{"compound": "Ag2ZnSnTeS3", "space_group": "Cm", "system": "holes", "method": "r2SCAN+SOC", "remark": "The undoped crystal's own electrons and holes change the coefficient by 10 μV/K or more up to 10¹⁹ per cm³ at 600 K and up to 10²⁰ at 900 K, and the second set's often at heavier doping and lower temperature too. Those values, of which some even have their sign reversed, hang on the gap, and on giving electrons and holes the same relaxation time. r2SCAN usually makes a gap too narrow. HSE06 gives these bands a gap of 0.89 eV", "maximum power factor per unit relaxation time (PF/τ) at 300 K [×10¹⁰ W/(m K² s)]": 22, "maximum power factor per unit relaxation time (PF/τ) at 600 K [×10¹⁰ W/(m K² s)]": 41, "maximum power factor per unit relaxation time (PF/τ) at 900 K [×10¹⁰ W/(m K² s)]": 52}
{"compound": "Ba9Ge4O", "space_group": "I4/m", "method": "r2SCAN meta-GGA", "largest phonon frequency in the Brillouin zone [cm-1]": 266, "highest zone-centre LO frequency [cm-1]": 238, "average phonon wavenumber [cm-1]": 90, "Debye temperature from the mean lattice vibrational frequency [K]": 172, "width of the largest phonon bandgap [cm-1]": 34, "energy of zero-point lattice vibrations [meV atom⁻¹]": 16.7}
{"compound": "monoclinic As₂O₃", "space_group": "P2₁, No. 4", "method": "r2SCAN meta-GGA", "Kurtz–Perry effective second-harmonic generation coefficient dKP [pm/V]": 0.43, "largest nonlinear optical coefficient d with fundamental and second harmonic polarised in the same direction [pm/V]": 0.81, "Miller coefficient [pm/V]": 0.022}
{"compound": "tetragonal AgCu₂PSe₄", "space_group": "I-42m, No. 121", "method": "r2SCAN meta-GGA", "dNN(P–Se) [Å]": 2.26, "dNN(Cu–Se) [Å]": 2.40, "dNN(Ag–Se) [Å]": 2.65}
{"compound": "SrAu2GeSe4", "space_group": "I222", "system": "electrons", "method": "r2SCAN+SOC", "remark": "The undoped crystal's own electrons and holes change the coefficient by 10 μV/K or more up to 10¹⁸ per cm³ at 900 K, and the second set's often at heavier doping and lower temperature too. Those values hang on the gap, and on giving electrons and holes the same relaxation time. r2SCAN usually makes a gap too narrow. HSE06 gives these bands a gap of 1.11 eV", "Seebeck coefficient (1e+18 cm⁻³ doping, 300 K) [μV/K]": -411, "Seebeck coefficient (1e+19 cm⁻³ doping, 300 K) [μV/K]": -223, "Seebeck coefficient (1e+20 cm⁻³ doping, 300 K) [μV/K]": -87, "Seebeck coefficient (1e+21 cm⁻³ doping, 300 K) [μV/K]": -47}
{"compound": "tetragonal BaGe₂P₂", "space_group": "P4₂mc, No. 105", "method": "r2SCAN meta-GGA", "frequency of the strongest IR mode [cm-1]": 339, "integrated molar absorption coefficient of the strongest IR band [km/mol]": 329, "summed IR intensity ΣI_IR [km/mol]": 1758, "highest LO frequency of the IR-active modes [cm-1]": 369}
{"compound": "orthorhombic WP₂", "method": "r2SCAN+SOC", "remark": "The undoped crystal's own electrons and holes change the coefficient by 10 μV/K or more up to 10²¹ per cm³ at 300 K, up to 10²¹ at 600 K and up to 10²¹ at 900 K, and the second set's often at heavier doping and lower temperature too. Those values hang on the overlap, and on giving electrons and holes the same relaxation time. r2SCAN can close a real gap. HSE06 gives these bands no gap", "undoped a-axis Seebeck coefficient at 300 K [μV/K]": 4, "undoped a-axis Seebeck coefficient at 600 K [μV/K]": 5, "undoped a-axis Seebeck coefficient at 900 K [μV/K]": 3, "intrinsic Sbb(300 K) [μV/K]": -11, "intrinsic Sbb(600 K) [μV/K]": -21, "intrinsic Sbb(900 K) [μV/K]": -27}
{"compound": "sulvanite Cu₃VS₄", "system": "temp. 300 K", "method": "r2SCAN meta-GGA", "third-order force as a percentage of the second-order force for classical thermal displacements": 18, "four-phonon percentage of the total scattering rate of heat-carrying phonons": 12, "wave-like tunneling share of κL in percent": 1}
{"compound": "Na2TeO3", "space_group": "P21/c", "system": "holes", "method": "HSE06+SOC", "Seebeck coefficient (1e+18 cm⁻³ doping, 300 K) [μV/K]": 552, "Seebeck coefficient (1e+19 cm⁻³ doping, 300 K) [μV/K]": 356, "Seebeck coefficient (1e+20 cm⁻³ doping, 300 K) [μV/K]": 171, "Seebeck coefficient (1e+21 cm⁻³ doping, 300 K) [μV/K]": 36}
{"compound": "monoclinic Ba₂SrIn₂As₄", "space_group": "C2/m, No. 12", "method": "r2SCAN+SOC", "remark": "The undoped crystal's own electrons and holes change the coefficient by 10 μV/K or more up to 10¹⁸ per cm³ at 600 K and up to 10¹⁹ at 900 K, and the second set's often at heavier doping and lower temperature too. Those values, of which some even have their sign reversed, hang on the gap, and on giving electrons and holes the same relaxation time. r2SCAN usually makes a gap too narrow. HSE06 gives these bands a gap of 0.73 eV", "σ/τ at zero doping and T = 300 K [×10¹⁸ per Ω m s]": 0.00029, "σ/τ at zero doping and T = 600 K [×10¹⁸ per Ω m s]": 0.076, "σ/τ at zero doping and T = 900 K [×10¹⁸ per Ω m s]": 0.63}
{"compound": "LaMn2SiN", "space_group": "Cmcm", "method": "r2SCAN meta-GGA", "remark": "without LO-TO splitting", "highest Γ-point phonon frequency [cm-1]": 620}
{"compound": "monoclinic ordered ZrTe₀.₅S₁.₅", "space_group": "C2/m, No. 12", "system": "temp. 300 K", "method": "r2SCAN+rVV10", "a-axis κph within one 100 nm crystallite [W/m·K]": 1.2, "lattice thermal conductivity along the b axis within a single 100 nm grain [W/m·K]": 5.7, "c-axis lattice thermal conductivity of a single 100 nm grain [W/m·K]": 3.2}